Computed values

NbAu2(11-20) on SnSb2Te4(0001) by r2SCAN+rVV10 with HSE06 band edges (remark: this method failed a lab check: a barrier's change between two metals on one substrate) → electron barrier -0.04 eV, hole barrier 0.26 eV
crystalline NbC gate on amorphous ZrO2 by DFT-r2SCAN (remark: a learned potential made the glass; this method failed its lab check) → effective work function 4.108 eV